## Al2WO6 in P-31m, (11-20) surface, 9.5 Å thick layer
HSE06 results
surface energy: 1.3 J m-2

## LaBrI2 in P2_1/m, (110) surface, 11.6 Å thick layer
r2SCAN results
surface energy: 0.2 J m-2

## HgZnSSe in Pm, (010) surface, 6.0 Å thick layer
PET-MAD-S 1.6 (machine-learned potential) results
surface energy: 0.3 J m-2

## Hf2Sn in I4/mmm, (001) surface, 19.2 Å thick layer
PBEsol results
surface energy: 2.7 J m-2

## Ca2LaIr in Pnma, (001) surface, 9.8 Å film
SCAN+rVV10 results
remark: doubtful: it includes the strain energy of another functional's geometry
surface energy: 0.9 J m-2

## ZrTi2Nb2N5 in I4mm, (110) surface, 6.5 Å film
PET-OMAD-S (machine-learned potential) results
surface energy: 1.2 J m-2

## HfZr4CN4 in Imm2, (010) surface, 6.8 Å film
PBEsol results
surface energy: 1.6 J m-2

## HfTaC2 in P4/nmm, (001) surface, 9.0 Å thick layer
optB88-vdW results
remark: doubtful: it includes the strain energy of another functional's geometry
surface energy: 2.0 J m-2

## Hg3S2Se in Cc, (010) surface, 12.7 Å thick layer
r²SCAN+D3(BJ)-ATM results
surface energy: 0.3 J m-2

## NbNiAl2 in I-4m2, (100) surface, 3.8 Å thick layer
r2SCAN results
surface energy: 1.8 J m-2

## Sc7Co2S2 in Imm2, (010) surface, 20.3 Å thick layer
HSE12s results
remark: doubtful: it includes the strain energy of another functional's geometry
surface energy: 1.9 J m-2

## Ta5Pt in C2/m, (100) surface, 4.8 Å film
EAM (force field) results
surface energy: 2.5 J m-2

## InAl2NP2 in Imm2, (100) surface, 9.4 Å film
SG4 results
remark: doubtful: it includes the strain energy of another functional's geometry
surface energy: 1.0 J m-2

## Cd2STe in Pmc21, (010) surface, 22.5 Å film
Stillinger-Weber (force field) results
surface energy: 0.6 J m-2

## Ta8Pd in I4/mmm, (100) surface, 19.3 Å thick layer
HISS results
remark: doubtful: it includes the strain energy of another functional's geometry
surface energy: 3.5 J m-2

## ScZr3Cu4 in P4/mmm, (110) surface, 11.3 Å thick layer
r2SCAN results
surface energy: 1.6 J m-2